DFT results

short-circuited TiN(111)/ZrO$_2$(001)/TiN(111) capacitor with a polar Pca2_1 film and Ti-terminated electrodes, 8 cation planes thick, rock-salt TiN strained to fit the film, abrupt single-domain model, polarization counted from cubic fluorite, with 1/2 F added for each outermost cation at its top interface, polarized away from the top interface by spin-polarized r2SCAN+rVV10 on geometries relaxed without spin (remark: not checked against measurements; includes any change in the interface's reconstruction) => energy change from the stoichiometric interface (relative to F2 at 0 K, uncorrected) -4.80 eV per F added